hybrid DFT (HSE06) predicts that one added water molecule (whole or as two hydroxyls) in amorphous Ga-Zn oxide (Ga:Zn = 1:5) (Fermi level at the conduction band minimum, against water vapour) (remark: a learned potential made the glass; not checked against measurements, and a related check on crystals missed; without dispersion) has a standard deviation over sites beside voids of the formation energy (charge 0, as two hydroxyls) of 0.32 eV and a standard deviation over sites beside voids of the formation energy (charge 0, as a whole molecule) of 0.28 eV.
DFT (r2SCAN) predicts that interstitial molecular H2 in amorphous In-Ga-Zn-O with In:Ga:Zn of 2:1:3 (Fermi energy at the conduction band edge, relative to gaseous H2) (remark: a learned potential made the glass; not checked against measurements) has a spread (1σ) in formation energy over sites adjacent to voids for H2 that stays intact at charge 0 of 0.16 eV.
HISS gives interstitial molecular H2 in amorphous indium gallium oxide (In:Ga = 1:2) (Fermi energy at the conduction band edge, relative to gaseous H2) (remark: a learned potential made the glass; not checked against measurements) a spread (1σ) in formation energy over sites adjacent to voids for H2 that stays intact at charge 0 of 0.11 eV.
HSE06 (relaxed in HSE06) gives an interstitial H2 molecule in amorphous In-Ga oxide (In:Ga = 1:5) (Fermi level at the conduction band minimum, against H2 gas) (remark: a learned potential made the glass; not checked against measurements) a spread (1σ) in formation energy over sites adjacent to voids for H2 that stays intact at charge 0 of 0.07 eV.
DD-PBE0 predicts that an interstitially incorporated O2 molecule in amorphous-phase InGaZnO4 (Fermi energy at the conduction band edge, relative to gaseous O2) (remark: a learned potential made the glass; not checked against measurements, and a related check on crystals missed; without dispersion) has a standard deviation among sites neighboring voids of the formation energy of the defect with charge 0 of 0.45 eV, a standard deviation among sites neighboring voids of the formation energy of the defect with charge -1 of 0.30 eV and a standard deviation among sites neighboring voids of the formation energy of the defect with charge -2 of 0.31 eV.
HISS gives one added water molecule (whole or as two hydroxyls) in amorphous In-Ga oxide (In:Ga = 3:1) (Fermi level at the conduction band minimum, against water vapour) (remark: a learned potential made the glass; not checked against measurements, and a related check on crystals missed; without dispersion) a standard deviation over sites beside voids of the formation energy (charge 0, as two hydroxyls) of 0.38 eV and a standard deviation over sites beside voids of the formation energy (charge 0, as a whole molecule) of 0.25 eV.
hybrid DFT (HSE06) predicts that interstitial molecular O2 in amorphous indium zinc oxide (In:Zn = 1:2) (Fermi energy at the conduction band edge, relative to gaseous O2) (remark: a learned potential made the glass; not checked against measurements, and a related check on crystals missed; without dispersion) has a standard deviation among sites neighboring voids of the formation energy of the defect with charge 0 of 0.31 eV, a standard deviation among sites neighboring voids of the formation energy of the defect with charge -1 of 0.30 eV and a standard deviation among sites neighboring voids of the formation energy of the defect with charge -2 of 0.28 eV.
DD-PBE0 gives an interstitially incorporated H2 molecule in amorphous-phase In2O3 (Fermi energy at the conduction band edge, relative to gaseous H2) (remark: a learned potential made the glass; not checked against measurements) a spread (1σ) in formation energy over sites adjacent to voids for H2 that stays intact at charge 0 of 0.06 eV.
DD-PBE0 predicts that one added water molecule (whole or as two hydroxyls) in amorphous In-Zn oxide (In:Zn = 1:1) (Fermi level at the conduction band minimum, against water vapour) (remark: a learned potential made the glass; not checked against measurements, and a related check on crystals missed; without dispersion) has a standard deviation over sites beside voids of the formation energy (charge 0, as two hydroxyls) of 0.33 eV and a standard deviation over sites beside voids of the formation energy (charge 0, as a whole molecule) of 0.32 eV.
hybrid DFT (HSE06) gives interstitial molecular H2 in amorphous indium zinc oxide (In:Zn = 1:5) (Fermi energy at the conduction band edge, relative to gaseous H2) (remark: a learned potential made the glass; not checked against measurements) a spread (1σ) in formation energy over sites adjacent to voids for H2 that stays intact at charge 0 of 0.05 eV.
DD-PBE0 gives interstitial molecular N2 in amorphous In-Ga-Zn-O with In:Ga:Zn of 3:1:1 (Fermi energy at the conduction band edge, relative to gaseous N2) (remark: a learned potential made the glass; not checked against measurements; without dispersion) a standard deviation among sites neighboring voids of the formation energy of the defect with charge 0 of 0.44 eV.
hybrid DFT (HSE06) gives an interstitial H2 molecule in amorphous Ga-Zn oxide (Ga:Zn = 5:1) (Fermi level at the conduction band minimum, against H2 gas) (remark: a learned potential made the glass; not checked against measurements) a spread (1σ) in formation energy over sites adjacent to voids for H2 that stays intact at charge 0 of 0.13 eV.